Simulation summary

Au5Cu3 (P4/mmm), (110) surface, 10.0 Å film by PBEsol → surface energy 1.37 J/m2
tetragonal Pd$_6$ZnSi(1 0 0) surface (I4/mmm), thickness t = 10.1 Å by rev-vdW-DF2 (remark: doubtful: it includes the strain energy of another functional's geometry) → surface energy 1.55 J/m2
ZrMoGe (Pnma), (010) surface, 3.5 Å film by HISS (remark: doubtful: it includes the strain energy of another functional's geometry) → surface energy 2.30 J/m2
MnFe2Ga (Immm), (010) surface, 10.0 Å film by PBEsol → surface energy 2.25 J/m2
MgRhCoSi (F-43m), (110) surface, 8.2 Å film by vdW-DF3-opt2 (remark: doubtful: it includes the strain energy of another functional's geometry) → surface energy 1.64 J/m2
rhombohedral CsTbS$_2$(11-20) surface (R-3m), thickness t = 8.1 Å by SevenNet-l3i5 (machine-learned potential) → surface energy 0.44 J/m2
orthorhombic W$_4$Mo$_4$Cr(0 0 1) surface (Fmmm), thickness t = 13.2 Å by PBEsol → surface energy 3.24 J/m2
tetragonal Ca$_5$Ag$_4$Zn(1 0 1) surface (P4/mmm), thickness t = 14.3 Å by r2SCAN+rVV10 → surface energy 0.98 J/m2
Pt3Ni4 (R-3m), (11-20) surface, 4.0 Å film by PET-OMat-S (machine-learned potential) → surface energy 2.03 J/m2
tetragonal ScTi$_2$PtN(1 0 0) surface (I4/mcm), thickness t = 11.4 Å by optB88-vdW (remark: doubtful: it includes the strain energy of another functional's geometry) → surface energy 2.18 J/m2
TiTe4 (P4/mcc), (110) surface, 13.7 Å film by mBEEF (remark: doubtful: it includes the strain energy of another functional's geometry) → surface energy 0.13 J/m2
hexagonal HfCu$_2$(10-11) surface (P6/mmm), thickness t = 6.7 Å by HSE06 (remark: doubtful: it includes the strain energy of another functional's geometry) → surface energy 1.71 J/m2
Na2ZnPH (P21/m), (100) surface, 12.0 Å film by PET-OMat-S (machine-learned potential) → surface energy 0.23 J/m2
Sr2ScBiO6 (R-3), (11-20) surface, 8.7 Å film by SevenNet-0 (machine-learned potential) → surface energy 0.90 J/m2
tetragonal IrNi(1 0 0) surface (I4$_1$/amd), thickness t = 3.6 Å by TM (remark: doubtful: it includes the strain energy of another functional's geometry) → surface energy 3.17 J/m2
B2 LaAg(1 1 0) surface, thickness t = 15.9 Å by r2SCAN+SOC → surface energy 0.80 J/m2
trigonal Hf$_2$NiCu$_3$Ga$_2$(11-20) surface (P3m1), thickness t = 4.1 Å by PBEsol → surface energy 1.87 J/m2
hexagonal ZrTa$_2$NbN$_4$(11-20) surface (P-6m2), thickness t = 4.5 Å by SevenNet-l3i5 (machine-learned potential) → surface energy 1.87 J/m2
baryte-type CsMnO$_4$(0 0 1) surface, thickness t = 11.9 Å by SG4 (remark: doubtful: it includes the strain energy of another functional's geometry) → surface energy 0.06 J/m2
YSc2Pd3 (P4/mmm), (110) surface, 4.7 Å film by r2SCAN → surface energy 1.14 J/m2
tetragonal CaNiPN(1 0 0) surface (P4/nmm), thickness t = 10.9 Å by LDA (remark: doubtful: it includes the strain energy of another functional's geometry) → surface energy 1.54 J/m2
orthorhombic Ti$_5$TaRu$_6$(0 0 1) surface (Immm), thickness t = 19.5 Å by PET-OMat-S (machine-learned potential) → surface energy 2.39 J/m2
trigonal TaTi$_2$SiC$_4$(11-20) surface (P3m1), thickness t = 6.5 Å by r2SCAN → surface energy 2.02 J/m2
orthorhombic SrIrIn$_2$(0 0 1) surface (Cmcm), thickness t = 16.1 Å by HSE06 (remark: doubtful: it includes the strain energy of another functional's geometry) → surface energy 0.91 J/m2